Calculated properties

According to r²SCAN, the (221) face of Mn-Fe-Ir compound Mn₅FeIr₃ [Cmcm] has a surface energy per unit area of 2.2 J m⁻².
At the r²SCAN+rVV10 level, Zn₉Be₂Mn₂As₂Te₁₀(100) [P4̄m2] (remark: may be polar) shows a surface energy per unit area of 0.5 J m⁻².
According to r²SCAN+U, BaCoPtO4 [Cm] has a net spin moment of 0.0 μB/atom.
According to HSE, Ag₂SiO₃ [P2₁2₁2₁] has a computed minimum vertical gap between the valence and conduction bands of 2.01 eV and a computed band-gap energy (incl. SOC) of 2.00 eV.
At the r²SCAN level, the (11-21) surface of FeNiP [P-62m] shows a surface energy per unit area of 1.3 J m⁻².
According to r²SCAN+U, Cu₃Mg₄Fe₃Sb₂O₁₅ [P6̄2m] (remark: the magnetic order is undecided) has a net spin moment of 0.2 μB/atom.
According to r²SCAN+U, Mg(VO)₂(PO₄)₂ [C2/m] has a modulus of rigidity of 52 GPa and a Young's modulus (Y) of 136 GPa.
According to r²SCAN, Al3BN4 [Pmn21] has a volume per atom of 9 Å³ per atom.